Simulation summary

| formula | symmetry | case | method | result |
|---|---|---|---|---|
| tetragonal La2Si | #140 | (211)-oriented surface | PBE | surface energy γ 0.8 J/m^2 |
| KBaPt | Cmcm | - | PBE | crystallographic density D_x 4.89 g/cc; signed distance to the hull of all other phases (positive above) 103 meV/atom; cohesion energy 3.19 eV atom⁻¹; DOS(E_F) 0.52 per eV per atom |
| Sc3Co2In4 | P-6 | (10-10) surface | RPBE | hydrogen adsorption energy calculated with the RPBE functional -0.48 eV; DFT-RPBE CH3 adsorption energy 0.37 eV; ΔE_H* − ΔE_CH3* from RPBE -0.86 eV |
| orthorhombic Cs2Zn3S4 | #72 | temperature: 1200 | PET-MAD | mean linear thermal expansion coefficient from 300 to 1200 K by molecular dynamics with a universal interatomic potential 26.6 ppm/K |
| PbMgF6 | R-3 | - | r²SCAN+rVV10 | average electron effective mass 0.84 m_e |
| ZrRhGe | Pnma | (101) surface | r²SCAN+rVV10 | surface energy γ 2.1 J/m^2 |
| YGaF6 | R-3 | - | r²SCAN+rVV10 | total magnetic moment per atom 0.0 Bohr magnetons per atom |
| orthorhombic GdRu2SiC | #63 | - | r2SCAN | largest atomic magnetic moment 6.99 Bohr magnetons; net magnetization 0.00 T; magnitude of the spin polarization at the Fermi level 0.0 %; energy change from FM to the most stable non-FM ordering -5 meV per magnetic atom |
| tetragonal LuSF | #129 | - | r²SCAN, with faces that a learned potential relaxed and DFT didn't | 5 nm particle formation energy from slabs optimized with a machine learning potential rather than DFT -3.116 eV atom⁻¹ |
| Al2O3: α-Al2O3 with 1 Hf, 2 O and 1 H added, and 1 Al removed, in charge state +2, structure e2da2d | - | - | r2SCAN | E − E_initial -1.29 eV |
| monoclinic Mg(IO3)2 | #4 | - | HSE06 | calculated minimum direct band gap 5.02 eV |
| KCu2MnO6 | R-3 | - | r²SCAN+U | mean atomic volume 14 Å^3/atom |